Calculated properties

crystal & system & functional & remark & result \\
\hline
non-crystalline InGaZnO₄ formed by cooling at 3 kelvin per picosecond & Ga atom (bonded to 5 O; 3.94 Å from the defect) at an O vacancy (charge 0; the missing O was bonded to 1 In, 1 Ga and 2 Zn; nearest metals Ga at 1.6 Å, Zn at 1.9 Å, Zn at 2.5 Å, In at 2.5 Å and Ga at 3.5 Å) & r2SCAN & not checked against measurements; a learned potential made the glass; with the core hole its sign may differ & Ga 1s binding energy shift in the initial-state approximation, relative to the Ga mean in the pristine film -0.50 eV; change in the atom's initial-state Ga 1s binding energy on introducing the defect 0.10 eV \\
interstitial Rh in a-SiCN:H with 39 at.% H & +2 charge state, Fermi level at the middle of the gap, averaged over supercells using the most stable site in each & r²SCAN+rVV10 on r²SCAN geometries & not checked against measurements; the glass is a bond-switching model; the glass settled further in some cells & solution energy referenced to bulk Rh 4.50 eV; solution energy relative to a free rhodium atom -1.29 eV \\